{"compound": "Cu3KO4", "space_group": "P4/mmm", "method": "r²SCAN+U", "maximum local magnetic moment [μ_B]": 0.62, "saturation magnetisation μ_0M_s [T]": 0.00, "magnetic energy difference ΔE = E_other − EFM (lowest-energy other order) [meV per magnetic atom]": -191}
{"compound": "Ti2BN", "space_group": "R-3m", "method": "r²SCAN", "net spin moment [μB/atom]": 0.00}
{"compound": "Be7HgTe8", "space_group": "Cm", "system": "H_i defect", "method": "the study of a defect (r²SCAN+rVV10, against HSE06's band edges)", "ΔHf of the defect at EF = E_VBM + Eg/2 in its most favorable growth limit [eV]": 1.40}
{"compound": "Bi3NbO8", "space_group": "P-1", "method": "r²SCAN", "shear modulus [GPa]": 55, "elastic modulus (E) [GPa]": 141}
{"compound": "Zr4Mg3N7", "space_group": "R3m", "method": "r²SCAN", "B0 [GPa]": 186}
{"compound": "La2SiC", "space_group": "I-42d", "method": "r²SCAN", "formation energy [eV atom⁻¹]": -0.55}
{"compound": "SnCa2GeN4", "space_group": "I-4", "method": "PBEsol", "formation energy [eV atom⁻¹]": -0.62}
{"compound": "AlVFe2", "space_group": "F-43m", "method": "r²SCAN", "maximum local magnetic moment [μ_B]": 2.68, "saturation magnetisation μ_0M_s [T]": 0.72, "unsigned degree of spin polarisation at EF [%]": 40}